Computed values

* Zn2RhY (Cmcm): r2SCAN meta-GGA ħω_p (intraband, unscreened) 4.46 eV, lowest unscreened intraband plasma energy over electric-field directions 2.74 eV, lowest plasmon frequency 13.00 eV, plasmonic FOM (−Re ε/Im ε) at 633 nm 0.58, α_s (opaque sample) 35 %, visible light transmission (VLT) through a 10 nm film 31 %
* Al2Pd9Sb (P4/mmm): r2SCAN meta-GGA ħω_p (intraband, unscreened) 3.47 eV, lowest unscreened intraband plasma energy over electric-field directions 3.32 eV, plasmonic FOM (−Re ε/Im ε) at 633 nm 0.21, α_s (opaque sample) 37 %, visible light transmission (VLT) through a 10 nm film 16 %, bandwidth of hyperbolic dispersion 0.00 eV